Computed values

DFT-PBEsol gives Ag (Fm-3m) a bulk elastic modulus of 119 GPa. Experimentally, Ag (Fm-3m) has a bulk modulus of 103.6 GPa.

DFT-PBE predicts that InAs (P6_3mc) (in the InSb lattice) has a bulk elastic modulus of 15 GPa. As measured, unstrained InAs (F-43m) has a bulk modulus of 57.94 GPa.

MACE-MPA-0 (machine-learned potential) predicts that CoRu3Ge2Si2 (Pm) has a bulk elastic modulus of 182 GPa.

PET-MAD-S 1.6 (machine-learned potential) predicts that Cs3ClBr2 (P-6m2) has a bulk elastic modulus of 12 GPa.

Stillinger-Weber (force field) predicts that Hg4SeTe2S (Aem2) has a bulk elastic modulus of 50 GPa.

MACE-MPA-0 (machine-learned potential) gives YScInN3 (P3m1) a bulk elastic modulus of 159 GPa.

DFT (LDA) gives Sb (R-3m) (started as P21/m) a bulk elastic modulus of 67 GPa. Measurements on Sb (trigonal, R-3m) find a bulk modulus of 38.7 GPa (single crystal, 298 K, Reuss value from single-crystal elastic constants).

MACE-MPA-0 (machine-learned potential) predicts that NbMnCoAl (F-43m) has a bulk elastic modulus of 176 GPa.